- orthorhombic MgFeCrO4(110) (Imma), terminated by half a plane of Mg over 2 O: r2SCAN+U m_loc of the uppermost Fe sites 3.83 Bohr magnetons, m_loc of the uppermost Cr sites 2.35 Bohr magnetons
- NiAs-type MnSb(10-10), terminated by Sb over 2 Mn: DFT (r2SCAN) m_loc of the uppermost Mn sites 3.99 Bohr magnetons
- tetragonal ScTi2Ga4(100) (I4/mmm), terminated by 2 Ga over ScTi2: DFT (r2SCAN) m_loc of the uppermost Ti sites 0.41 Bohr magnetons
- orthorhombic K2Cu(CO3)2(010) (Fdd2), terminated by O over O, half a plane of C and KO: DFT (r2SCAN) m_loc of the uppermost Cu sites 0.61 Bohr magnetons
- La4CuO7 (C2/m), (010) surface, ending in La4CuO7 over La4CuO7: DFT (r2SCAN) m_loc of the uppermost Cu sites 0.35 Bohr magnetons
- monoclinic Sc2CoSi2(001) (C2/m), terminated by Sc over Si: DFT (r2SCAN) m_loc of the uppermost Co sites 0.80 Bohr magnetons
- monoclinic SrIrO4(111) (C2/c), terminated by O over O and O: DFT (r2SCAN) m_loc of the uppermost O sites 0.23 Bohr magnetons, m_loc of the uppermost Ir sites 0.28 Bohr magnetons
- gamma-CuMoO4 (P-1), (010) surface, ending in O over MoO, Cu, O, O and O: DFT (r2SCAN) m_loc of the uppermost Cu sites 0.65 Bohr magnetons
- inverse Heusler Mn2RhGa(110), terminated by Mn2RhGa over Mn2RhGa: DFT (r2SCAN) m_loc of the uppermost Mn sites 4.03 Bohr magnetons
- tetragonal ErFe2Ge2(001) (I4/mmm), terminated by half a plane of Er over Ge: DFT (r2SCAN) (remark: 4f moments left out) m_loc of the uppermost Fe sites 2.74 Bohr magnetons
- monoclinic KCeSiS4(011) (P21/m), terminated by KS over S: r2SCAN+rVV10 m_loc of the uppermost Ce sites 1.00 Bohr magnetons
- GdH3 (P63/mmc), (10-10) surface, ending in half a plane of H over GdH2: DFT (r2SCAN) m_loc of the uppermost Gd sites 6.79 Bohr magnetons
- NiGa2O4 (Imma), (011) surface, ending in half a plane of Ni2Ga over O: r2SCAN+U m_loc of the uppermost Ni sites 1.58 Bohr magnetons
- CaBi2RhO6 (P21/c), (10-1) surface, ending in 2 O over O: DFT (r2SCAN) m_loc of the uppermost Rh sites 0.50 Bohr magnetons
- hexagonal CrN(0001) (P-6m2), terminated by half a plane of N over Cr: DFT (r2SCAN) m_loc of the uppermost Cr sites 1.50 Bohr magnetons
- monoclinic Yb(H2PO2)3(100) (C2/m), terminated by H over 2 H, H and P: r2SCAN+rVV10 m_loc of the uppermost Yb sites 0.95 Bohr magnetons
- UAs2 (P4/nmm), (101) surface, ending in As over As and U: DFT (r2SCAN) m_loc of the uppermost U sites 2.14 Bohr magnetons
- Sr2DyRuO6 (P21/c), (10-1) surface, ending in O over O and O: DFT (r2SCAN) (remark: 4f moments left out) m_loc of the uppermost Ru sites 1.37 Bohr magnetons
- rhombohedral NdCo12B6(10-11) (R-3m), terminated by half a plane of Nd over 2 Co: DFT (r2SCAN) (remark: 4f moments left out) m_loc of the uppermost Co sites 1.38 Bohr magnetons
- monoclinic CaLaCrWO6(010) (Pc), terminated by 2 O over Ca: r2SCAN+U m_loc of the uppermost Cr sites 2.23 Bohr magnetons, m_loc of the uppermost W sites 0.61 Bohr magnetons
- Bi6RuO12 (P-1), (01-1) surface, ending in Bi over O and O: DFT (r2SCAN) m_loc of the uppermost Ru sites 1.07 Bohr magnetons
- orthorhombic Mn3As(110) (Cmcm), terminated by Mn over As: DFT (r2SCAN) m_loc of the uppermost Mn sites 4.15 Bohr magnetons
- Tutton's salt Cs2Mn(SO4)2·6H2O(010), terminated by O over OH: r2SCAN+U m_loc of the uppermost Mn sites 4.29 Bohr magnetons
- monoclinic MnPdSb4(101) (P2/m), terminated by Sb over Sb and MnPd: DFT (r2SCAN) m_loc of the uppermost Mn sites 3.48 Bohr magnetons